When the gas-phase reaction MoOF4 + Si(NH2)(OSiH3)3 → Mo(NHSi(OSiH3)3)(OH)F4 (second reactant: a molecular model of an amino group on oxide; surface modeled: silicon oxynitride) is calculated with PBE0-D3(BJ)//ωB97X-D3(BJ) (remark: not checked against measurements), the ΔrH(298 K) is 40.0 kJ/mol.

We ran BEEF-vdW on rescaled rev-vdW-DF2 geometries on a single platinum atom substituted into the copper lattice 1.8 Å beneath the (100) face (remark: the same calculation in rev-vdW-DF2 missed its lab check on pure metals) and found that its substitutional formation energy E_form (Pt supplied by solid platinum, Cu removed to solid copper) is -0.51 eV and its E_seg (vs. equivalent site 5.4 Å deep, negative when this site is preferred) is 0.08 eV.

When an ordered monolayer of the thiol C4H10S (R-SH → RS* + ½ H2, R = butyl) on bare Ir(111) (5.24 molecules per nm², 1 per cell) is calculated with r²SCAN+rVV10 on rev-vdW-DF2 geometries (remark: not checked against measurements), the work function of the bare surface is 5.64 eV.

When Au on Hf's site in monoclinic HfO2 (P21/c) (charge +2, spin 1/2, about C1 symmetry, nucleus: O with 3 Hf at 2.15 to 2.20 Å, with the most spin) is calculated with DD-PBE0 on HSE06 geometries, the ¹⁷O Fermi contact term is -46.3 MHz, the b(¹⁷O) in A∥ = a + 2b is -118 MHz, the e²qQ/h for ¹⁷O is -12.7 MHz and the atomic spin population (Voronoi partitioning) is 0.763 electrons.

We ran transition-state theory on rev-vdW-DF2//r²SCAN+rVV10 on the reaction Ru(tmm)(CO)3 → Ru(tmm)(CO)2* + CO* (Ru(tmm)(CO)3 = tricarbonyl(trimethylenemethane)ruthenium) on bare (0001) face of ruthenium (at a gas pressure of 10 Pa, in a 1.01 nm² simulation cell) (remark: this method missed its lab check on sticking probabilities; an unconfirmed saddle; the adsorbed molecule has a nearly broken bond; with estimated vibrations) and found that its log10 of the rate constant from the adsorbed state in s⁻¹ at 250 °C is 10.5.

We ran r²SCAN+rVV10 on w-Al0.67Sc0.33N:Y with Y at 16.7% of cation sites ((0001) film, -1% biaxial strain, one Al24Sc16Y8N48 SQS) and found that its average Born effective charge of N perpendicular to the c axis is -2.89 e and its mean Z*zz of N (z ∥ c) is -3.01 e.

We ran PBEsol ΔSCF on r²SCAN geometries on the copper interstitial in alpha-Al2O3 (R-3c, #167) (charge +1, atom: Al with 6 O at 1.85 to 2.00 Å and 1 Cu at 2.18 Å, 2.2 Å from the defect) (remark: such values missed their lab check, which had only other elements) and found that its ΔBE(Al 2p) vs. defect-free bulk is 0.43 eV.

We ran RPBE on an yttrium substitutional on nickel in MnP-type NiSi (Pnma, #62) (remark: not checked against measurements) and found that its algebraically smallest eigenvalue of Pij, the elastic dipole tensor (positive if the crystal expands) is 11.7 eV, its second-largest principal component of the elastic dipole tensor (positive if the defect expands the lattice) is 21.5 eV and its maximum eigenvalue of the elastic dipole tensor Pij (positive = expansive) is 32.3 eV.